Calculations on an In atom (bonded to 5 O; 3.14 Å from the defect) at an O vacancy holding two H (charge +2; as one H on metal and a hydroxyl; the missing O was bonded to 3 In and 1 Zn; nearest metals In at 2.1 Å, In at 2.1 Å, In at 2.6 Å, Zn at 2.7 Å and In at 3.6 Å) in amorphous oxide with a metal composition of In:Ga:Zn = 5:1:3 with r2SCAN (remark: not checked against measurements; a learned potential made the glass; includes a lasting rearrangement of the glass; without the cell's charged background, about 0.2 eV higher per unit of positive charge; with the core hole its sign may differ) yield an initial-state In 1s binding energy relative to the average for indium in the defect-free film of -0.25 eV and an initial-state contribution to the In 1s binding energy shift, referenced to the same atom with no defect present of -0.13 eV.
With LAK on r²SCAN geometries, we obtain for an O atom (bonded to 1 In and 2 Ga at 1.84 to 2.17 Å) in non-crystalline InGaZnO4 (defect-free, quenched sample 8) (remark: such values missed their lab check; a learned potential made the glass) a NQCC C_Q for ¹⁷O of 4.59 MHz.
Calculations on an O atom (bonded to 2 Ga and 1 Zn; 3.68 Å from the defect) at an O vacancy holding two H (charge 0; as two H on metals; the missing O was bonded to 4 In; nearest metals In at 2.1 Å, In at 2.2 Å, In at 2.6 Å, In at 2.6 Å and In at 3.3 Å) in amorphous oxide with a metal composition of In:Ga:Zn = 4:2:3 with r2SCAN (remark: not checked against measurements; a learned potential made the glass; with the core hole its sign may differ) yield an initial-state O 1s binding energy relative to the average for oxygen in the defect-free film of 0.38 eV and an initial-state contribution to the O 1s binding energy shift, referenced to the same atom with no defect present of 0.12 eV.
Calculations on the reaction 1/2 [RhCl(PF3)2]2(g) + 4/3 AlH3(N(CH3)3)(g) → RhAl(s) + 1/3 AlCl3(g) + 4/3 N(CH3)3(g) + 2 PF3(g) + 2 H2(g) with RPBE//rev-vdW-DF2 (remark: this method missed its lab check, putting depositions too far uphill) yield a ZPE-uncorrected reaction energy (electronic energies only) of -2.46 eV, a ΔG at 200 °C with each gas at 1 bar of -5.20 eV, a ΔG at 300 °C with each gas at 1 bar of -5.72 eV and a ΔG at 400 °C with each gas at 1 bar of -6.23 eV.
With HSE06 on r²SCAN geometries, we obtain for an O atom (bonded to 2 In, 1 Ga and 1 Zn; 2.81 Å from the defect) at an O vacancy holding one H (charge +1; as H on metal; the missing O was bonded to 1 In, 1 Ga and 1 Zn; nearest metals Ga at 1.8 Å, In at 2.1 Å, Zn at 2.5 Å, Ga at 2.8 Å and Zn at 3.4 Å) in amorphous oxide with a metal composition of In:Ga:Zn = 1:2:1 (remark: such values missed their lab check; a learned potential made the glass) a NQCC C_Q for ¹⁷O of -2.17 MHz.
Calculations on the reaction SiH3SiH2SiH2* → SiH2SiH2* + SiH3* on Si-terminated TaSi2(10-12) with harmonic transition-state theory on RPBE//rev-vdW-DF2 (remark: an adsorbate has partly split) yield a log10 of the reverse rate constant in s⁻¹ at 300 °C, per site at unit coverages of 3.8.
With B3LYP-D4/C-PCM, we obtain for the first intermediate in the aqueous cleavage of the Ge-Si bond of GeH2(OH)-SiH3 (a cluster model of SiGe) by F⁻ (3 further explicit waters, etchant at 1 mol/L, associative path; at this point: adduct) an interatomic distance r(Ge-Si) for the bond to the departing group of 2.384 Å, a germanium–fluorine distance in the new bond of 2.203 Å and an angle between the newly formed bond and the leaving-group bond of 80 deg.
With HSE06 on r²SCAN geometries, we obtain for an In atom (neighbours O at 2.09, 2.09, 2.10, 2.16 and 2.21 Å; nearest metal Zn at 3.09 Å; 4.26 Å from the defect) at an O vacancy holding one H (charge 0; as H on metal; the missing O was bonded to 2 In, 1 Ga and 1 Zn; nearest metals In at 2.0 Å, In at 2.1 Å, In at 2.5 Å, Zn at 2.6 Å and Ga at 3.2 Å) in amorphous In-Ga-Zn oxide (In:Ga:Zn = 3:1:1) (remark: a learned potential made the glass; this form is never the stable one in HSE06) a s-orbital spin population in the atom's PAW sphere of 0.001 electrons, a p spin population ρp inside the atom's PAW sphere of 0.001 electrons and a d-projected spin population within the atomic PAW sphere of 0.001 electrons.
Calculations on a C atom (bonded to 3 C and Ru; one of 2 alike) of intact adsorbed Ru(EtCp)2 on Ir(111) slab with a p(2×2) array of O adatoms in threefold fcc positions (¼ monolayer) (coverage 0.98 per nm²) with r²SCAN on r²SCAN+rVV10 geometries (remark: partly dissociated, with a bond stretched by over 18%; the hole is probably overscreened in this small cell) yield a Bader atomic charge q(C) in the core-hole final state, hole charge counted of -1.19 e and a Bader electrons gained by the adsorbate upon core-hole creation (overestimates the charge transfer) of 0.49.
Calculations on gaseous Nb(SH)4⁺ (singlet, cation of: tetrakis(sulfanyl)niobium) with ωB97X-D3(BJ) yield a length of the shortest bond between central Nb and ligand S of 2.267 Å, a center-to-ligand d_max(Nb–S) of 2.295 Å, a min ∠S-Nb-S of 106 deg and a largest ∠S–Nb–S of 116 deg.
With ωB97M-V/SMD//B3LYP-D4 with no outer waters, we obtain for aqueous C2H6NO⁻ (singlet; ligand, in any protonation state: ethanolamine) a partial charge on the most negative donor atom from intrinsic atomic orbital analysis of -1.07 e and a most positive H atomic charge (IAO) of 0.285 e.
Calculations on antipolar orthorhombic (Pbca) HfO2 with Zr on 50% of the cation sites, with the dopants filling adjacent cation planes in turn, normal to the polar phase's c axis (stress-free, Hf16Zr16O64 cell) with PBEsol yield a shortest lattice parameter of the pseudocubic cell of 5.006 Å, a pseudocubic lattice parameter bpc, with apc ≤ bpc ≤ cpc of 5.059 Å and a longest edge of the pseudocubic cell of 5.233 Å.
With ωB97M-V//PBE0-D3(BJ), we obtain for the gas-phase reaction InMe2(GeH3) → InMe2 + GeH3 (remark: not checked against measurements) an enthalpy of bond dissociation at 298 K of 252.5 kJ/mol, a ΔGr at 298 K and 1 bar of 212 kJ/mol, a ΔGr at 500 K and 1 bar of 183 kJ/mol and a ΔGr at 700 K and 1 bar of 154 kJ/mol.
Calculations on the I2 stacking fault on (0001) in Hf (P63/mmc) (under 2% compressive biaxial strain in the plane) with LDA on r²SCAN geometries (remark: not checked against measurements) yield a planar fault energy of 318 mJ/m².
Calculations on NH3 adsorbed on TiN(111), with a full layer of O in the places of the next N (coverage 1.08 per nm², intact) with RPBE (remark: the slab relaxes otherwise than in r2SCAN+rVV10; an idealized termination) yield a d_min(N_ads-Ti_surf) of 2.21 Å.
With r²SCAN-D4//ωB97X-D3(BJ), we obtain for the reactant complex of the gas-phase reaction HfCpCl3 + Si(OCH3)(OSiH3)3 → Hf(CH3O)CpCl2 + SiCl(OSiH3)3 (singlet; second reactant: a molecular model of a methoxy group; surface modeled: silica) (remark: not checked against measurements) a H(298 K) − ΣH(free reactants, 298 K) of -52.0 kJ/mol.